DFT results

compound, case, theory, remark, result
zincblende ZnS(110) surface with one H2S adsorbed per surface Zn atom and 1/3 of the molecules dissociated to SH + H, "band of the S-H stretch of hydrogen-bonded SH2 bonded to Zn (the lower in wavenumber of 2 such; one mode per cell) at the reacting site before the step S-H* + HfCl4 → S-HfCl3* + HCl, 1.2 nm² cell", rev-vdW-DF2, not checked against measurements, infrared band strength per cell for out-of-plane polarisation 0.1 km/mol
amorphous In-Ga oxide (In:Ga = 1:2), "O atom (bonded to 4 In; to 3 In without the defect; 3.57 Å from the defect) at interstitial H (charge -1; as a hydroxyl; nearest metals Ga at 2.3 Å, In at 2.5 Å, In at 2.5 Å, In at 2.8 Å and Ga at 3.1 Å)", HSE06 on r2SCAN geometries, "such values missed their lab check; a learned potential made the glass; metals trap two of the electrons, and in HSE06 such forms are almost never as stable as charge +1; includes a lasting rearrangement of the glass", ¹⁷O QCC (C_Q) 2.16 MHz
"Bi_5/(2×1)-O/Mo(110) (θ_O = 0.5 ML, O at 3-fold hollow sites)", "lowest form found, unreacted with the surface", r2SCAN+rVV10, "this method missed its lab check; a larger cell may hold a lower, longer shape; rests on an intact structure that is metastable against reacting with the surface; the flat form isn't level", "Eb = [n E_adatom/slab − E_cluster/slab − (n − 1) E_slab]/n -0.15 eV; reaction energy for cluster(N) → cluster(N−1) + isolated adatom, all adsorbed -0.09 eV; energy released per atom on forming the adsorbed cluster from free gas-phase atoms (positive if exothermic) 2.77 eV; energy required to break up into separate 3- and 2-atom clusters on the surface -0.52 eV"
fluorine interstitial defect in amorphous In-Ga-Zn oxide of metal composition In:Ga:Zn = 1:1:4, "at a site where it rests at charge -1 as a fluoride ion, with F bonded to Zn at 2.10 Å, Zn at 2.19 Å, Zn at 2.24 Å, In at 2.49 Å, Fermi level at the conduction band minimum, against ½F2", r2SCAN, a learned potential made the glass; not checked against measurements; one site in one model; may include the glass's own relaxation; includes a lasting rearrangement of the glass, E^f (q = -1) -3.50 eV